When Y2Co2Ga [Cmmm] is calculated with hybrid DFT (HSE06) (remark: doubtful: it includes the strain energy of another functional's geometry), the formation enthalpy is -0.28 eV atom⁻¹.

We ran AM05 on tetragonal Cu₃Sc₂AlSiSe₈ [P4̄] (remark: doubtful: it includes the strain energy of another functional's geometry) and found that its formation enthalpy is -0.72 eV atom⁻¹.

We ran PET-MAD-S 1.6+D3(BJ) (machine-learned potential) on trigonal FrK₂H₃ [P3̄m1] and found that its formation enthalpy is -0.24 eV atom⁻¹.

We ran DFT (LDA) on hexagonal Mg₃Ir₂RhGa₃ [P6̄2m] (remark: doubtful: it includes the strain energy of another functional's geometry) and found that its formation enthalpy is -0.47 eV atom⁻¹.

When orthorhombic Y₆Ir₃CoNi₂Zn₃ [Imm2] is calculated with PET-OMat-S (machine-learned potential), the formation enthalpy is -0.62 eV atom⁻¹.

We ran hybrid DFT (HSE06) on Rb2ZrBr6 [Fm-3m] and found that its formation enthalpy is -1.85 eV atom⁻¹.

When trigonal Au₇Ag₂ [P3̄1m] is calculated with hybrid DFT (HSE06) (remark: doubtful: it includes the strain energy of another functional's geometry), the formation enthalpy is -0.03 eV atom⁻¹.

We ran DFT (r2SCAN) on helvine (Be₃Mn₄Si₃O₁₂S) (remark: not the ground state) and found that its formation enthalpy is -2.61 eV atom⁻¹.

We ran hybrid DFT (HSE06) on tetragonal Ta₈Nb [I4/mmm] (remark: doubtful: it includes the strain energy of another functional's geometry) and found that its formation enthalpy is 0.00 eV atom⁻¹.

When monoclinic Ga₆Te₃SeS₂ [Cm] is calculated with r2SCAN+D3(BJ), the formation enthalpy is -0.56 eV atom⁻¹.

When monoclinic Pd₅Al₂ [C2/c] is calculated with PET-MAD-S 1.6 (machine-learned potential), the formation enthalpy is -0.67 eV atom⁻¹.

We ran PET-OMAD-S (machine-learned potential) on Ta3Mo [Pmma] and found that its formation enthalpy is -0.10 eV atom⁻¹.